When the (11-20) surface of LiCl [P63/mmc] (10.6 Å film) is calculated with HSE12s, the calculated smallest direct gap is 7.512 eV. As measured, bulk LiCl (NaCl structure, Fm-3m) has a band gap of 9.5 eV (approximate value).

We ran DFT (r2SCAN) on substitutional P on the Ge site in α-PbO2-type GeO₂ [Pbcn] (1-in-8 replacement) and found that its lattice constant a is 4.325 Å, its lattice constant b is 5.324 Å, its lattice constant c is 4.784 Å, its mean distance from the doped site to its 6 nearest neighbours is 1.753 Å and its change in volume per atom is 0.577 %.